formula, space group, system, method, remark, result
indium gallium zinc oxide (InGaZnO4), "P2/m, no. 10", "oxygen divacancy (Va_O–Va_O), cation-ordered cell, pair of O sites: 1 Ga + 3 In neighbours, average bond length 2.15 Å, and 1 Ga + 3 In neighbours, average bond length 2.15 Å, M = 1 μB at charge +3, M = 0 μB at charge +2", HISS + one-dimensional multiphonon theory with HSE06 coupling, "one charge is never the lowest (negative U); an unsure charge correction; other routes probably dominate; the repulsion is overstated; depends on where the coupling is taken; such values missed their lab check badly, and real capture can be far faster", "direct NMP hole capture cross section, 300 K, charge state +2 1.4e-24 cm²"
B4 zinc monoxide, -, "oxygen divacancy (Va_O–Va_O), N↑ − N↓ equivalent to 1 μB at q = +1 and 0 μB at q = 0", HISS + one-dimensional multiphonon theory with HSE06 coupling, "one charge is never the lowest (negative U); the pair isn't bound at some charges; from an extrapolated curve; near or past the s-wave limit, so it only shows fast capture; such values missed their lab check badly, and real capture can be far faster", "direct multiphonon electron capture cross-section at 300 K, charge state +1 6.4e-13 cm²"